HISS run on a Ga dangling bond (backed by three N) with added Cl near the interface of SiO2 on the polar faces of Al0.25Ga0.75N, 0.6 Å into the Al0.25Ga0.75N from interface 1, the metal face, (0001), of Al0.25Ga0.75N against SiO2 (remark: one site in one model; the site was built around H, so may be tight; a lower structure may be missing; the passivant also bonds to other atoms; a nearby site is lower; a lower state of another sort isn't counted; not checked against measurements) finished: binding energy (positive if bound) relative to a free Cl atom (charge -1 before and after) = 3.27 eV
r²SCAN+rVV10 run on β-Si3N4(0001) with 6.0 OH and 6.0 NH per nm², etch step (*N)2(*NH)Si(OH) + HF(g) → (*N)2(*NH)SiF + H2O(g) (HF replacing OH), 1.50 nm² cell (remark: one edge is a state of the slab's back; the surface is metastable, as it has a lower form) finished: highest occupied level of the slab (before the step, relative to vacuum) = -6.62 eV, lowest unoccupied level of the slab (before the step, relative to vacuum) = -1.99 eV, highest occupied level of the slab (after the step, with any gaseous product gone, relative to vacuum) = -6.57 eV, lowest unoccupied level of the slab (after the step, with any gaseous product gone, relative to vacuum) = -1.95 eV
HSE06 run on interstitial H near the interface of pseudomorphic In0.5Ga0.5As on InP(001), 3.4 Å into the InP from interface 1, bonded to 1 P at charge +1, bonded to 1 In at charge -1 (remark: one site in one model; one charge is only metastable; its depth differs with its charge; this method missed its lab check; includes rebonding) finished: mass-weighted displacement ΔQ between the charge states (+1/-1) = 11.5 amu^½ Å
rev-vdW-DF2 run on bare Cu2O(111) surface with no adsorbates, band of the Cu-O stretch of O bonded to three Cu and Hf (mixed with the symmetric Hf-O stretch of O bonded to three Cu and Hf; the higher in wavenumber of 2 such; one mode per cell) at the reacting site after the step HfCl4 → HfCl3* + Cl*, 1.2 nm² per periodic cell (remark: not checked against measurements; another termination may be more stable; the product may have lower forms) finished: infrared intensity (per cell, field normal to the surface) = 66 km/mol
harmonic transition-state theory on r²SCAN+rVV10//rev-vdW-DF2 run on cleavage of Si3H8* into SiH3SiHSiH3* + H* on a tetragonal WSi2(112) slab terminated by Si and pre-covered by 4.8 CH3 per nm², slab cell with a surface area of 1.24 nm² (remark: the same calculation in rev-vdW-DF2 missed its lab check on clean surfaces' barriers; the layer rearranges into a higher form than its reference, and a lower one may exist; the barrier may be too high, as the path starts above the reactants' lowest state; the surface itself rearranges) finished: log10 of the backward rate constant in s⁻¹ (300 °C, per site at unit coverages) = 2.3
DD-r²SCAN + one-dimensional multiphonon theory with HSE06 coupling run on monoclinic zirconia (space group P21/c), Mg dopant on a Zr site, net magnetization 1 μB (q = -1), 0 μB (q = -2) (remark: one charge is never the lowest (negative U); the host also self-traps holes; from an extrapolated curve; near or past the s-wave limit, so it only shows fast capture; such values missed their lab check badly, and real capture can be far faster) finished: direct multiphonon capture cross-section at 300 K (hole capture at charge -2) = 2.4e-12 cm²
r²SCAN ΔSCF on r²SCAN+rVV10 geometries run on low-cristobalite SiO2 (101) facet terminated by single silanols at 4.9/nm², Br atom (in Br2Sb; bonded to Sb; one of 2 alike) of the adsorbed product of the step O-H* + SbBr3 → O-SbBr2* + HBr, surface coverage 0.61 nm⁻² (remark: not checked against measurements; the product may have lower forms) finished: initial-state part of the Br 3d5/2 shift (relative to Br bonded to Sb in gaseous SbBr3) = -0.40 eV
PBEsol on r²SCAN geometries run on iridium oxide (IrO2) (space group P42/mnm), Pt in solid solution, rich limits from the elemental reference phases or the onset of spontaneous vacancy formation, neglecting secondary compound phases (remark: the same calculation in r2SCAN missed its lab check; this route is in doubt) finished: equilibrium activation energy of diffusion by Ir vacancies, from its most stable site (Ir-rich) = 7.59 eV, equilibrium activation energy of diffusion by Ir vacancies, from its most stable site (O-rich) = 4.93 eV
rev-vdW-DF2 on r²SCAN+rVV10 geometries run on hydrogenated amorphous SiC with 42 atomic percent hydrogen (simulated as Si40C44H60), reaction Si-CH3 + CH3OH → Si-OCH3 + CH4 of one molecule with one Si-CH3 bond, attack at Si in 4-fold C coordination, breaking a typical 1.89 Å bond to C, which has 3 H and 1 Si nearest neighbors and bond angles of 111°, 111° and 112° with that bond (remark: the same calculation in r2SCAN+rVV10 missed its lab check on reaction energies; the glass is a bond-switching model) finished: reaction energy (from the free gas and the empty glass, with the by-product removed to the gas, negative if favourable) = -1.08 eV
rev-vdW-DF2 run on CH3CHCHC* → CH3CCHC* + H* on θ-CuAl2(101) (Al/Cu-terminated) (remark: the surface itself rearranges) finished: C-H distance in the transition state (breaking bond) = 1.56 Å, magnitude of the transition state's imaginary frequency (rigid slab) = 1039 cm-1, net Bader charge on the adsorbate in the transition state = -2.56 e, zero-point correction to the forward barrier = -0.20 eV
ωB97M-V/C-PCM//B3LYP-D4 run on aqueous B(OH)2-OSi(OH)3 + H2O reaction (B-O cleavage, borosilicate glass cluster model), extra explicit H2O: 2, medium: pure water, mechanism: associative (remark: this method missed its lab check) finished: Gibbs energy barrier at 25 °C (largest rise from the reactants or any minimum reached first) = 85.3 kJ/mol, log10 of the Eyring rate per bond in s⁻¹ (25 °C, in pure water) = -2.1
PBEsol run on grain boundary diffusion of O along the Σ7 (321)[-111] symmetric tilt boundary in fcc Cu (remark: the same calculation in r2SCAN missed its lab check) finished: energy of the substitutional O above the most stable state of O there = 0.10 eV, energy of the interstitial O above the most stable state of O there = 0.00 eV
ωB97M-V//ωB97X-D3(BJ) run on gaseous BMe2(tBu), name: (tert-butyl)dimethylborane finished: C 2p share of the orbital emptied by vertical ionization = 59 %, H 1s share of the orbital emptied by vertical ionization = 20 %, B 2p share of the orbital emptied by vertical ionization = 17 %, root-mean-square radius of the orbital emptied by vertical ionization = 1.9 Å
r²SCAN on r²SCAN+rVV10 geometries run on Y2Si2O7 glass, one Ne atom, at one cell's bottleneck, in a ring of 3 Y, 2 Si and 5 O atoms, centred 1.42 Å from the nearest atom of the undisturbed glass, closest contact Ne to O 2.32 Å (remark: not checked against measurements; a learned potential made the glass; bonds of the glass change) finished: barrier to permeation (highest point of the easiest path through the glass, relative to the free gas) = 1.45 eV, barrier to diffusion (highest point of the easiest path through the glass, relative to the lowest site) = 1.34 eV
r²SCAN run on amorphous ternary oxide containing indium and gallium in a mole ratio of 2 to 1, O atom (bonded to 2 In and 2 Ga; to 1 In and 2 Ga without the defect; 2.98 Å from the defect) at an O vacancy (charge 0; the missing O was bonded to 3 In; nearest metals In at 1.7 Å, In at 2.0 Å, In at 2.2 Å, In at 3.2 Å and In at 3.3 Å) (remark: not checked against measurements; a learned potential made the glass; with the core hole its sign may differ) finished: initial-state O 1s binding-energy shift (relative to its element's mean in the defect-free film) = 0.05 eV, initial-state O 1s binding-energy shift (relative to the same atom without the defect) = 0.21 eV
HSE06 run on oxygen vacancy with added OH near the interface of Si4O5N2 on silicon(001), 0.3 angstroms inside the Si4O5N2 (amorphous) from interface 1 (remark: one site in one model; its depth differs with its charge; this method missed its lab check) finished: isotropic Si-29 hyperfine coupling of the atom with the most spin (charge state 0) = -287.0 MHz
r²SCAN on HSE06 geometries run on gallium nitride (GaN), complex formed by interstitial Ga and a B dopant on a Ga site, charge 0, spin 1/2, about Cs symmetry, nucleus: N with 4 Ga at 1.94 to 1.95 Å, 3.74 Å from the atom with the most spin, mean of 2 alike finished: quadrupole coupling eQVzz/h of ¹⁴N = 0.46 MHz, net spin on the atom (in its Voronoi cell) = 0.029 electrons
PBEsol run on amorphous InGaZnO4 with 6.9 OH/nm², band of the Ga-O stretch of OH bonded to Ga (the lower in wavenumber of 2 such; one mode per cell) at the reacting site after the step O-ZrCl3* + H2O → O-ZrCl2(OH)* + HCl (earlier: ZrCl4 binds at O-H and loses Cl as HCl), 1.2 nm² per periodic cell (remark: not checked against measurements; one small patch, and a learned potential made the glass; other bonds also changed, which the equation doesn't show; the product may have lower forms; rough, from few k-points) finished: infrared intensity (per cell, summed over both in-plane directions) = 100 km/mol
harmonic transition-state theory on RPBE//rev-vdW-DF2 run on Mo((CH3)3CN)2(N(CH3)2)2* → Mo((CH3)3CN)2(CH3NCH2)(N(CH3)2)* + H* on Mo(110) with 4.6 CN/nm² preadsorbed, slab cell with a surface area of 1.75 nm² (remark: the surface itself rearranges; the layer rearranges into a higher form than its reference, and a lower one may exist; the reactant is unbound in this method, so this means little) finished: log10 of the forward rate constant in s⁻¹ (200 °C) = 8.1, log10 of the forward rate constant in s⁻¹ (300 °C) = 9.0, log10 of the forward rate constant in s⁻¹ (400 °C) = 9.7
r²SCAN+rVV10 run on Nb_6 cluster on the clean ZrN(100) surface, lowest in energy among the heaped or upright isomers (remark: the program warned about an electronic state) finished: shortest Nb-Nb distance within the cluster = 2.45 Å, shortest distance to a surface N atom = 2.05 Å, net Bader charge on the cluster = 0.09 e, net Hirshfeld spin moment on the cluster = 2.6 μB, adhesion energy against the free cluster frozen in this shape (positive if bound) = 17.44 eV
ωB97M-V//ωB97X-D3(BJ) run on Al(N(CH3)2)3(g) + NH2(g) → Al(CH3NCH2)(N(CH3)2)2(g) + NH3(g) finished: Eckart tunneling factor at the highest transition state (100 °C) = 1, Eckart tunneling factor at the highest transition state (200 °C) = 1, Eckart tunneling factor at the highest transition state (300 °C) = 1, Eckart tunneling factor at the highest transition state (400 °C) = 1
rev-vdW-DF2 run on adlayer of NH3 on the Al termination of NiAl(100), slab cell with a surface area of 1.0 nm² (remark: not checked against measurements) finished: mean adsorption energy per adsorbate (negative if bound) (7.0 per nm²) = -0.89 eV, mean adsorption energy per adsorbate (negative if bound) (8.0 per nm²) = -0.77 eV
ωB97M-V/C-PCM//B3LYP-D4 run on F⁻-induced Ge–O bond scission in the SiGe model cluster Ge(SiH3)3-OH in water, microsolvated by 3 extra waters, 1 mol/L etchant, associative route (remark: this method missed its lab check; the change with temperature is unreliable; rough, as its top isn't a saddle) finished: log10 of the Eyring rate per bond in s⁻¹ (80 °C, 1 mol/L of etchant) = 0.1
LAK on r²SCAN geometries run on amorphous ternary oxide containing indium and zinc in a mole ratio of 1 to 1, O atom (bonded to 3 In and 1 Zn; 2.70 Å from the defect) at an O vacancy holding two H (charge 0; as two H on metals; the missing O was bonded to 3 In and 1 Zn; nearest metals Zn at 1.9 Å, In at 2.1 Å, In at 2.2 Å, In at 2.8 Å and In at 3.0 Å) (remark: such values missed their lab check; a learned potential made the glass) finished: quadrupole coupling C_Q of ¹⁷O = -2.15 MHz